First-principles data

TS2 for Al–N cleavage in AlCl₂(H₂O)-NHAl(OH)₂(H₂O) (AlN cluster model) by HF + H₃O⁺ in water, 3 further explicit waters, etchant at 1 mol/L, its parts already together, a path on which the metal first binds the new group; at this point: Al-N breaks by B3LYP-D4/C-PCM -> d(Al–N) for the bond to the leaving group 3.223 Å, magnitude of the unstable-mode frequency 72 cm-1
intermediate of the gas-phase ligand exchange Cu(iPr-amd) + Al(N(CH3)2)3 → Cu(N(CH3)2) + Al(N(CH3)2)2(iPr-amd), singlet, with both the old and the new bonds; iPr-amd: N,N'-diisopropylacetamidinate by ωB97X-D3(BJ) -> r_Al–N (bond formed during the reaction) 1.94 Å, Mayer bond index of the Al-N bond that the reaction creates 0.78
product complex of the gas-phase ligand exchange Hf(N(CH3)2)3Cp + AlH3 → HfH(N(CH3)2)2Cp + AlH2(N(CH3)2), singlet by ωB97X-D3(BJ) -> r_Al–N (bond formed during the reaction) 1.92 Å, Mayer bond index of the Al-N bond that the reaction creates 0.67